First-principles data

Within PBEsol, AuZr2 [I4/mmm] (cell parameters taken from CuZr2) is found to have an average Fermi velocity of 4.728 10⁵ m/s.
Within PBEsol, W2Co [Fmmm] is found to have an average Fermi velocity of 4.800 10⁵ m/s.
Within PBE, LiCu2 [I4/mmm] (remark: doubtful) is found to have an average Fermi velocity of 8.071 10⁵ m/s.
Within PBEsol, MnFeTe2 [P-3m1] is found to have an average Fermi velocity of 3.309 10⁵ m/s and a maximum local spin moment of 3.426 μ_B.
Within PBEsol, Co2PBr [P-6m2] (-1% (0001) biaxial strain) is found to have an average Fermi velocity of 2.138 10⁵ m/s, a strain energy of 2.175 meV/atom and a mean in-plane stress σ_∥ (positive = tensile) of -2.517 GPa.
α′-Ag3In [Pm-3m] ([001] axis strained uniaxially by +1%) was studied in PBE, where its average Fermi velocity equals 11.78 10⁵ m/s.
RuCo2Cu [Cm] (-3% (100) biaxial strain) was studied in PBE, where its average Fermi velocity equals 2.695 10⁵ m/s, its DOS spin polarization near E_F equals -31.41 %, its maximum local spin moment equals 1.726 μ_B and its strain energy equals 36.07 meV/atom.
Zr3Zn [Pmm2] was studied in PBEsol (remark: doubtful), where its average Fermi velocity equals 2.342 10⁵ m/s.
Within revPBE, hcp cobalt [P6_3/mmc] (remark: doubtful) is found to have an average Fermi velocity of 3.267 10⁵ m/s.
TaN [P63/mmc] was studied in PBE+rVV10L (remark: doubtful), where its average Fermi velocity equals 4.816 10⁵ m/s.
Ti2SiV [P4/mmm] was studied in LDA (remark: doubtful), where its average Fermi velocity equals 2.202 10⁵ m/s.
SnBi [Pm-3m] was studied in PBEsol, where its average Fermi velocity equals 12.62 10⁵ m/s.
Within r2SCAN, AuAgSn [R3m] (remark: doubtful) is found to have an average Fermi velocity of 9.438 10⁵ m/s.
Within r2SCAN, PdPtAsI [P3m1] (remark: doubtful) is found to have an average Fermi velocity of 3.297 10⁵ m/s.
In3Ga [Cmmm] was studied in WC (remark: doubtful), where its average Fermi velocity equals 10.69 10⁵ m/s.
Within PBE+D3(BJ), Hg2AsCl [R3m] (remark: doubtful) is found to have an average Fermi velocity of 3.214 10⁵ m/s.